monoclinic Cu1 In1 Mg2 Se4 (Cm) by r2SCAN+rVV10 => volume 25 Å3/atom
orthorhombic Cl1 N1 Si1 (Pca2_1), element: N by a learned potential, harmonic, on a structure that the potential relaxed and DFT didn't => lowest Γ-point optical phonon frequency from a machine-learned potential (negative if imaginary) 85 cm-1, highest Γ-point phonon frequency without LO-TO splitting (machine-learning potential) 1015 cm-1, lowest cell-doubling zone-boundary phonon frequency (MLIP, imaginary modes shown as negative) 20 cm-1, wavenumber of the largest imaginary mode from a machine-learned force field (written as negative, 0 if absent) 0 cm-1, upper limit of the phonon spectrum predicted by an ML potential 1077 cm-1, average phonon frequency from a machine-learning interatomic potential 473 cm-1